Calculated properties

formula & symmetry & functional & result \\
\hline
ScRh₂Si & Cmcm, orthorhombic & DFT-r2SCAN & elastic constant (C11) 230 GPa; elastic constant (C12) 136 GPa; elastic constant (C13) 123 GPa; elastic constant (C22) 253 GPa; elastic constant (C23) 136 GPa; elastic constant (C33) 369 GPa \\
Cr₂AsTe₆ & P3̄1m, trigonal & r2SCAN+rVV10 & elastic constant (C11) 97.1 GPa; elastic constant (C12) 28.8 GPa; elastic constant (C13) 32.6 GPa; elastic constant (C33) 67.2 GPa; elastic constant (C44) 16.1 GPa; elastic constant (C15) 9.6 GPa \\